Compound  Symmetry  System  Functional  Remark  Result
MgLa2Cu3Al4  P-4m2  -  PET-OMAD-S (machine-learned potential)  doubtful: it relaxed to a cell whose proportions differ from the given one's by over 8%  Hill-averaged shear modulus GH 22.07 GPa; VRH-averaged elastic modulus E 60.06 GPa; elastic stiffness c11 86.79 GPa; elastic stiffness c12 58.57 GPa; elastic stiffness c13 65.95 GPa; elastic stiffness c33 95.02 GPa
C14H12N2O4  P-1  at 6 GPa  DFT (LDA)  -  electron band mass 3.20 m_e